Formula  Case  Method  Kinetic energy of the AlF along the normal (at 6.91 fs) [eV]  Kinetic energy of the AlF along the normal (at 14.17 fs) [eV]  Kinetic energy of the AlF along the normal (at 22.4 fs) [eV]  Kinetic energy of the AlF along the normal (at 32.9 fs) [eV]  Kinetic energy of the AlF along the normal (at 46.4 fs) [eV]  Kinetic energy of the AlF along the normal (at 62.9 fs) [eV]
AlN(10-10), with one F on each top Al and one H on each top N  recoil ejection of AlF from the surface, kick along the outward normal to the group AlF as a whole, which has 3 Al-N bonds to the surface and whose Al lies 1.56 Å below the highest atom, 0.93 nm² cell at 0 K, one trajectory after a recoil of 14.74 eV  r2SCAN molecular dynamics  13.15  10.14  7.14  4.40  2.59  1.43